Calculated properties

Task: estimate the HSE06 result for a monoclinic Fe4Pt2Pd3(100) slab [C2/m] (12.0 Å film).
Answer: work function φ 4.29 eV

Task: estimate the vdW-DF-cx result for hexagonal Au3Cu3Ga [P63/m] (remark: doubtful: it includes the strain energy of another functional's geometry).
Answer: E_form -0.06 eV per atom

Task: estimate the HSE06 result for a tetragonal LaAgO(100) slab [P4/nmm] (10.0 Å film).
Answer: VBM depth below vacuum 2.31 eV

Experimentally, bulk GeO2 (amorphous) has an optical gap of 5.63 eV.
Q: What does HISS give for a monoclinic GeO2(001) slab [P21/c] (7.0 Å film)?
A: The calculated energy band gap is 5.16 eV.

Task: estimate the PBEsol result for tetragonal Ag8Al [I4/mmm].
Answer: calculated energy band gap 0.00 eV

Task: estimate the PBEsol result for Hg substituting for Cu in Cu2In2S3Te [C2] (1 in 8).
Answer: calculated occupied-unoccupied gap 0.000 eV

Task: estimate the PET-OMat-S (machine-learned potential) result for orthorhombic Nb2MnFe2Al [Cmcm].
Answer: volume per atom 13.8 Å³/atom

Q: What does PBEsol give for a tetragonal VSn2(101) slab [I4/mcm] (4.1 Å film)?
A: The surface energy is 0.96 J/m^2.

Task: estimate the PBEsol result for tetragonal YPt2GaSi [P4/nmm].
Answer: min. optical phonon freq. at Γ (imag. as negative) 55.54 cm-1

Q: What does r2SCAN give for rhombohedral HgGa4Sb4Te [R3m]?
A: The volume per atom is 30.0 Å³/atom.

Task: estimate the LDA result for an orthorhombic PbCd3Se2Te2(010) slab [Amm2] (15.1 Å film).
Answer: VBM depth below vacuum 5.31 eV

Q: What does HSE06 give for the neutral Ag_Sr defect in cubic BaSrAgSb [F-43m] (32-atom cell) (remark: doubtful: the k-mesh, or the interpolation on it, may be too coarse)?
A: The calculated largest eigenvalue gap in the neighborhood of the Fermi level is 0.496 eV.

Experimentally, undoped I (phase not stated) has a band gap of 1.3 eV (approximate).
Q: What does optPBE-vdW give for the neutral V_I defect (site 3 of 4) in monoclinic I [C2] (24-atom cell)?
A: The calculated largest eigenvalue gap in the neighborhood of the Fermi level is 0.954 eV and the calculated occupied-unoccupied gap is 0.000 eV.

Task: estimate the HSE06@PBE result for an orthorhombic InAlPAs(100) slab [Pmn21] (4.1 Å film).
Answer: calculated energy band gap 2.57 eV

Q: What does SevenNet-0 (machine-learned potential) give for the Sc_Ta defect (4-fold site) in triclinic Ta2W2S7Te [P1] (1 in 4) (remark: doubtful: it includes the strain energy of another functional's geometry)?
A: The substitution energy E_sub is -0.66 eV.

Q: What does HSE12s+SOC give for a monoclinic CoNiInSb(100) slab [P21] (14.6 Å film) (remark: doubtful: it includes the strain energy of another functional's geometry)?
A: The surface energy is 0.26 J/m^2.